Computed values

According to PBEsol, HfZrGe2O8 [I-4] (under biaxial strain of -2% in the (001) plane) has a conduction-band effective mass of 0.79 m_0.